Simulation summary

Calculations on Sn substituting for Sb in CuPt-ordered In2AsSb [R3m] (1 in 7) with DFT (r2SCAN) yield an a of 4.462 Å, a length of lattice vector c of 22.16 Å, a mean dopant–neighbour distance over the 4 closest atoms of 2.766 Å and a change in average atomic volume of -0.050 %. Calculations on Sb substituting for Te (site 4 of 5) in Cd5ZnSeTe5 [P3m1] (1 in 15) with DFT (r2SCAN) yield an a of 4.509 Å, a length of lattice vector c of 22.46 Å, a mean dopant–neighbour distance over the 4 closest atoms of 2.764 Å and a change in average atomic volume of -0.263 %. With DFT-PBE, we obtain for tetragonal lead titanate [P4mm] an a of 3.842 Å and a length of lattice vector c of 4.761 Å. Experimentally, it has a = 3.903, c = 4.144 Å (tetragonal perovskite, 298 K). Calculations on ordered Mg$_{0.5}$Cd$_{0.5}$S$_{0.25}$Te$_{0.75}$ [Pmm2] with DFT (r2SCAN) yield an a of 4.489 Å, a lattice constant b of 8.998 Å and a length of lattice vector c of 6.240 Å.